First-principles data

formula  symmetry  case  functional  remark  result
hexagonal boron nitride  -  Sr atom occupying a B lattice site (Sr(B))  r²SCAN+rVV10 with HSE06 band edges  such peaks were too low in GaN; this method missed its lab check on levels  emission peak energy for radiative electron capture in charge state 0 2.46 eV
4H-carborundum  -  Pd atom occupying a C lattice site (Pd(C)), at the 2b Wyckoff position with 4 Si nearest neighbours, average distance 1.88 Å  r²SCAN with HSE06 band edges  such peaks were too low in GaN  vertical emission energy for radiative hole capture by the +1 state 1.13 eV
2H-moly disulfide  -  Ca atom occupying a Mo lattice site (Ca(Mo))  r²SCAN+rVV10 with HSE06 band edges  such peaks were too low in GaN  vertical emission energy for radiative hole capture by the -2 state 0.74 eV
beta-trisilicon tetranitride  -  Re atom occupying a Si lattice site (Re(Si))  r²SCAN with HSE06 band edges  such peaks were too low in GaN  emission peak energy for radiative electron capture in charge state +1 2.86 eV
diamond-cubic germanium  -  I substitutional (I(Ge))  r²SCAN with HSE06 band edges  an unsure finite-size correction; a charge may not be stable; such peaks were too low in GaN; this method missed its lab check on levels  emission peak energy for radiative electron capture in charge state +2 0.49 eV
cubic SrTiO3  Pm-3m  interstitial As  r²SCAN with HSE06 band edges  a lower state may be missing; such peaks were too low in GaN  vertical emission energy for radiative hole capture by the -1 state 2.00 eV
zinc-blende ZnSe  F-43m, cubic  Fe interstitial (Fe(i))  r²SCAN with HSE06 band edges  a lower state may be missing; such peaks were too low in GaN  emission peak energy for radiative electron capture in charge state +2 1.02 eV
zirconium(IV) oxide (ZrO2)  P4_2/nmc, tetragonal  Ce atom occupying a Zr lattice site (Ce(Zr))  r²SCAN with HSE06 band edges  such peaks were too low in GaN; not checked against measurements  vertical emission energy for radiative hole capture by the -1 state 3.06 eV
ZnInGaO4  R3m  Pt on In's site  r²SCAN with HSE06 band edges + a polaron self-interaction correction  such peaks were too low in GaN  vertical emission energy for radiative hole capture by the 0 state 1.38 eV
GeSi3  P-4m2  interstitial B, an ordered alloy  r²SCAN with HSE06 band edges  a lower state may be missing; such peaks were too low in GaN; this method missed its lab check on levels  vertical emission energy for radiative hole capture by the -1 state 0.55 eV
trigonal Te  P3121  interstitial C  r²SCAN+rVV10 with HSE06 band edges  an unsure finite-size correction; a lower state may be missing; a charge may not be stable; such peaks were too low in GaN; this method missed its lab check on levels  emission peak energy for radiative electron capture in charge state +1 0.23 eV
zirconium(IV) silicate (ZrSiO4)  I4_1/amd, tetragonal  As atom occupying a Si lattice site (As(Si))  r²SCAN with HSE06 band edges  such peaks were too low in GaN; this method missed its lab check on levels  vertical emission energy for radiative hole capture by the -1 state 2.56 eV
trigonal lithium metaniobate  -  W atom occupying a Nb lattice site (W(Nb))  r²SCAN with HSE06 band edges  such peaks were too low in GaN  vertical emission energy for radiative hole capture by the 0 state 3.60 eV
elemental silicon-I  -  K substitutional (K(Si))  r²SCAN with HSE06 band edges  such peaks were too low in GaN  emission peak energy for radiative electron capture in charge state +1 0.45 eV
zinc-blende InP  F-43m  interstitial Fe  r²SCAN+rVV10 with HSE06 band edges  a lower state may be missing; such peaks were too low in GaN  emission peak energy for radiative electron capture in charge state +2 0.70 eV
macedonite (lead(II) titanate)  -  Cu atom occupying a Pb lattice site (Cu(Pb))  r²SCAN with HSE06 band edges  such peaks were too low in GaN; this method missed its lab check on levels  vertical emission energy for radiative hole capture by the -1 state 1.13 eV